| crystal | symmetry | system | theory | remark | result |
|---|---|---|---|---|---|
| adjacent Nb_W–C_S complex in free-standing monolayer 2H-WS₂ | - | - | r2SCAN+rVV10 | not checked against measurements | binding energy Eb for neutral defects (positive if bound) -0.04 eV |
| SiZr₂ | I4/mcm, tetragonal | V_Zr-V_Si divacancy | RPBE | not checked against measurements; its lowest form is 2 × Si vacancy plus Si on Zr's site | binding energy Eb for 2 × Si vacancy and Si on Zr's site (positive if bound) 1.63 eV |